- TiO2 in non-crystalline form, reaction Ti-O + NH3 → Ti-NH2 + H-O of one molecule with one Ti-O bond, at one 1.79 Å bond picked for a low product, with the attacked Ti bonded to 5 O, and the leaving O to 2 Ti at an angle of 138° to the bond, with the molecule beside it, before it reacts: r2SCAN+rVV10 (remark: a learned potential made the glass; other bonds change too) r(Ti_attacked–O_leaving) 1.80 Å, d(Ti–N) between the attacked atom and the N from the molecule 2.17 Å, distance between the N of the molecule and the transferred H 1.02 Å, d(O_leaving–H_transferred) 3.61 Å